DFT results

PBEsol run on Pb3SeTe2 (P4/nmm, #129), (001) face, 18.8 Å film finished: computed direct band gap = 0.596 eV
HSEsol run on ScCuSSe (C2/m) finished: computed direct band gap = 1.804 eV
HSE12 run on ordered In0.2Ga0.8As0.8Sb0.2 (Imm2, #44) finished: computed direct band gap = 0.930 eV
HSEsol run on CaAuBiSe3 (P2_1/m, #11), (100) face, 15.1 Å film finished: computed direct band gap = 1.088 eV